{"compound": "BiSbSe₃", "system": "atomically thin sheet, +1% biaxial strain in its plane", "method": "PBEsol", "lowest q = 0 optical phonon frequency ν_opt (minus sign if imaginary) [cm^-1]": 45.76}
{"compound": "TaSbO5", "space_group": "Pm", "system": "+3.6% uniaxial strain along [010], other dimensions held", "method": "PBE", "lowest q = 0 optical phonon frequency ν_opt (minus sign if imaginary) [cm^-1]": -214.6}
{"compound": "SnGa₂CaO₆", "space_group": "R-3", "system": "at 3 GPa", "method": "PBEsol", "lowest q = 0 optical phonon frequency ν_opt (minus sign if imaginary) [cm^-1]": 125.9, "average high-frequency dielectric constant": 3.586, "polarization-averaged long-wavelength refractive index": 1.894, "optical anisotropy Δn (ne − no)": -0.198}
{"compound": "Ge₂Si", "space_group": "I-4m2", "system": "+1% biaxial strain in the (001) plane", "method": "GFN1-xTB (tight binding)", "lowest q = 0 optical phonon frequency ν_opt (minus sign if imaginary) [cm^-1]": 70.72}
{"compound": "LiNbO3-type MgSiO₃", "method": "MACE-MPA-0 (machine-learned potential)", "lowest q = 0 optical phonon frequency ν_opt (minus sign if imaginary) [cm^-1]": 260.5}
{"compound": "CuPdLa₄O₈", "space_group": "C2/m", "method": "MACE-MPA-0 (machine-learned potential)", "lowest q = 0 optical phonon frequency ν_opt (minus sign if imaginary) [cm^-1]": -186.4}
{"compound": "ZrN", "space_group": "P6₃/mmc", "system": "+1.6% biaxial strain in the (0001) plane", "method": "PET-OMAD-S (machine-learned potential)", "lowest q = 0 optical phonon frequency ν_opt (minus sign if imaginary) [cm^-1]": 165.9}
{"compound": "SnPtCuAu", "space_group": "F-43m", "method": "SevenNet-l3i5 (machine-learned potential)", "lowest q = 0 optical phonon frequency ν_opt (minus sign if imaginary) [cm^-1]": 64.61}
{"compound": "AlCu", "space_group": "P63/mmc", "method": "MACE-MPA-0 (machine-learned potential)", "lowest q = 0 optical phonon frequency ν_opt (minus sign if imaginary) [cm^-1]": 143.1}
{"compound": "TiHgO₂Cl₂", "space_group": "Pmm2", "method": "PBE+D3(BJ)", "lowest q = 0 optical phonon frequency ν_opt (minus sign if imaginary) [cm^-1]": -118.0}
{"compound": "Mg4SeTe3", "space_group": "P3m1", "method": "LDA", "lowest q = 0 optical phonon frequency ν_opt (minus sign if imaginary) [cm^-1]": 29.63, "average high-frequency dielectric constant": 5.477}
{"compound": "MoTiLi₂O₆", "space_group": "R-3", "system": "on the lattice of Li2HfMoO6", "method": "LDA", "lowest q = 0 optical phonon frequency ν_opt (minus sign if imaginary) [cm^-1]": -237.3, "average high-frequency dielectric constant": 8.293}
{"compound": "hexagonal close-packed Ni", "method": "r2SCAN", "lowest q = 0 optical phonon frequency ν_opt (minus sign if imaginary) [cm^-1]": 110.6}
{"compound": "hcp Cu", "space_group": "P6₃/mmc", "system": "+2% uniaxial strain along [11-20]", "method": "MACE-MPA-0 (machine-learned potential)", "lowest q = 0 optical phonon frequency ν_opt (minus sign if imaginary) [cm^-1]": 100.2}
{"compound": "ZrGeSiO6", "space_group": "P2", "method": "MACE-MPA-0 (machine-learned potential)", "lowest q = 0 optical phonon frequency ν_opt (minus sign if imaginary) [cm^-1]": -85.35}
{"compound": "GaIn₂P₃", "space_group": "Imm2", "system": "-2.4% uniaxial strain along [001]", "method": "r2SCAN", "lowest q = 0 optical phonon frequency ν_opt (minus sign if imaginary) [cm^-1]": 71.87}